formula & symmetry & method & result \\
\hline
C15 UAl$_2$ & - & r²SCAN & absorption cross section per particle volume (C$_{abs}$/V) for a small sphere immersed in water, 400 to 700 nm 12 μm²/μm³; absorption cross section per particle volume (C$_{abs}$/V) for a small sphere immersed in water, 700 to 1350 nm 4.1 μm²/μm³ \\
tetragonal HfTi$_2$Ga$_2$ & P4/mbm & r²SCAN & unscreened plasma frequency 2.24 eV; square root of the mean-square Fermi velocity 2.10 ×10⁵ m/s; interconnect figure of merit ρλ 22.1 ×10⁻¹⁶ Ω m²; plasma frequency along the direction where it is lowest 1.76 eV; maximum plasma frequency 2.98 eV; product of bulk resistivity and mean free path (ρ$_{0λ}$) along the optimal axis 14.1 ×10⁻¹⁶ Ω m² \\
monoclinic ordered Na$_{0.5}$Li$_{0.5}$BeF$_3$ & C2/c & HSE06 & theoretical smallest direct gap 10.01 eV; theoretical electronic band gap E$_g$ with SOC included 9.98 eV \\
CaLaCu2 & P21/m & r²SCAN & volume per atom 24.4 Å^3/atom \\
hexagonal PaFeNiH$_6$ & P$\bar{6}$m2 & r²SCAN & N(E$_F$) with SOC 0.32 per eV per atom \\
trigonal EuBe$_2$P$_2$ & P$\bar{3}$m1 & r²SCAN & saturation magnetization 0.98 T; spin polarization at the Fermi level 100 % \\
Cu3ScSe3 & R-3 & r²SCAN & nearest-neighbour bond length d(Cu–Se) 2.40 Å; nearest-neighbour bond length d(Sc–Se) 2.73 Å \\
monoclinic C$_{14}$H$_{17}$NO$_5$ & P2$_1$ & r2SCAN+rVV10 & hole effective mass along [010] 8.4 m₀; m$_h$* (7° from a) 47 m₀ \\